DFT results

compound & space group & theory & computed smallest direct band-gap energy E_g,dir [eV] \\
\hline
silver dinitrate & No. 15 & DFT-HSE06 & 1.54 \\